First-principles data

* Sc3GeN [Cmcm], Bi substituting for Sc (14-fold site), 1 in 18: DFT-r2SCAN substitution energy 3.34 eV
* Pt2Te3 [R-3m], Cd substituting for Pt (next to 3 Pt and 3 Te), 1 in 16: rVV10 substitution energy 0.95 eV